Simulation summary

Measurements on unstrained KTa0.5Nb0.5O3 (alloy) find a band gap of 3.6 eV. Within HSE06, ordered KTa$_{0.5}$Nb$_{0.5}$O$_3$ in Imm2 (under biaxial strain of +2% in the (010) plane) is found to have a calculated band gap of 3.75 eV.
KGaPH in P3m1 was studied in DD-RSH-CAM, where its calculated band gap equals 3.10 eV.
the strontium titanium nickel arsenide SrTiNiAs$_2$ in I$\bar{4}$m2 was studied in LDA, where its calculated band gap equals 0.00 eV.
Within PBE0, the strontium gold arsenide Sr$_2$AuAs in Fm$\bar{3}$m is found to have a calculated band gap of 1.33 eV.
Within vdW-DF2, CsRb3Ca4As2Sb2 in I4mm is found to have a calculated band gap of 1.19 eV.
In4N2PSb in P3m1 (on the lattice of In4N2PAs) was studied in SCAN, where its calculated band gap equals 0.00 eV.
scheelite SrWO$_4$ was studied in SCAN+rVV10, where its calculated band gap equals 4.86 eV.
Within CAM-B3LYP+SOC, Pb$_2$HgSe$_2$Te in P$\bar{3}$m1 is found to have a calculated band gap of 2.24 eV.
Experimentally, Ti3Ir (A15, Pm-3n) has a band gap of 0 eV (a metal, no gap). Within HSE06, Ti$_3$Ir intermetallic in Cmcm is found to have a calculated band gap of 0.00 eV.
Cd$_2$GaPN$_4$ in Pmn2$_1$ (lattice parameters set to Cd$_2$InPN$_4$ values) was studied in SOGGA11-X, where its calculated band gap equals 3.56 eV.
Within vdW-DF-cx, Hf$_6$PtAl$_2$ intermetallic in P$\bar{6}$2m (under biaxial strain of -3% in the (11$\bar{2}$0) plane) is found to have a calculated band gap of 0.00 eV.
CdSb2 in I4122 was studied in HSE12s, where its calculated band gap equals 0.39 eV.